First-principles data

crystal  symmetry  theory  remark  mixing energy relative to Cu4Mg2SiGeS8 and Cu4Mg2SiGeSe8 in the Amm2 structure [meV per atom]
Cu4Mg2SiGeSe3S5  Cm, no. 8  SCAN  doubtful: it includes the strain energy of another functional's geometry  5.818